Y3Ni4Sn13 (Pm-3n) by r2SCAN+U → D_calc 7.76 g/cc, electronic density of states at the Fermi level N(EF) 0.48 per eV per atom
MgRhCuCdSb2 (Cc) by r2SCAN+rVV10 → D_calc 7.53 g/cc, energy relative to competing phases 52 meV atom⁻¹, cohesive energy 3.41 eV/atom, electronic density of states at the Fermi level N(EF) 0.38 per eV per atom
Zn26SnTe27 (Cm), no spin by r2SCAN+rVV10 → D_calc 5.67 g/cc, cohesive energy 2.60 eV/atom
CaIn2S4 (Cccm) by r2SCAN+rVV10 → D_calc 3.94 g/cc, cohesive energy 4.05 eV/atom [measured: CaIn2S4 (spinel, Fd-3m): density 4.1 g/cm³]
Nb2Ni7 (C2/m) by r2SCAN → D_calc 9.26 g/cc, energy relative to competing phases 29 meV atom⁻¹, cohesive energy 5.27 eV/atom, electronic density of states at the Fermi level N(EF) 0.66 per eV per atom
Sr4As2S (I-42d) by r2SCAN → D_calc 4.31 g/cc, energy relative to competing phases 6 meV atom⁻¹, cohesive energy 3.93 eV/atom
Ti9Si12Se2S (F222) by r2SCAN → D_calc 4.43 g/cc, energy relative to competing phases 27 meV atom⁻¹, cohesive energy 5.18 eV/atom, electronic density of states at the Fermi level N(EF) 0.30 per eV per atom
Ca7Cd2Se3S6 (P-3m1) by r2SCAN+rVV10 → D_calc 3.73 g/cc, energy relative to competing phases 20 meV atom⁻¹, cohesive energy 4.54 eV/atom
Ca5MgWO6F6 (P1) by r2SCAN → D_calc 4.11 g/cc, energy relative to competing phases 77 meV atom⁻¹, cohesive energy 5.75 eV/atom
PtBe (P2_13) by r2SCAN → D_calc 14.34 g/cc, energy relative to competing phases 111 meV atom⁻¹, cohesive energy 5.39 eV/atom, electronic density of states at the Fermi level N(EF) 0.28 per eV per atom
ZrWTeO8 (C2) by r2SCAN → D_calc 6.08 g/cc, energy relative to competing phases 39 meV atom⁻¹, cohesive energy 5.70 eV/atom
CaY6ThON7 (P4/mmm) by r2SCAN+rVV10 → D_calc 6.42 g/cc, energy relative to competing phases 27 meV atom⁻¹, cohesive energy 6.58 eV/atom, electronic density of states at the Fermi level N(EF) 0.11 per eV per atom
TiRh3Ir8 (P-3m1) by r2SCAN → D_calc 18.57 g/cc, energy relative to competing phases 27 meV atom⁻¹, cohesive energy 6.75 eV/atom, electronic density of states at the Fermi level N(EF) 0.79 per eV per atom
La9Pt26B10 (I4/mmm) by r2SCAN → D_calc 14.20 g/cc, energy relative to competing phases 40 meV atom⁻¹, cohesive energy 6.37 eV/atom, electronic density of states at the Fermi level N(EF) 0.27 per eV per atom
Pd2Sn3 (P6_3/mmc) by r2SCAN → D_calc 8.79 g/cc, energy relative to competing phases 3 meV atom⁻¹, cohesive energy 4.00 eV/atom, electronic density of states at the Fermi level N(EF) 0.30 per eV per atom
Te (R-3m) by r2SCAN+D4 → D_calc 6.64 g/cc, electronic density of states at the Fermi level N(EF) 0.541 per eV per atom [measured: Te (rhombic (as listed), metallic): density 6.25 g/cm³]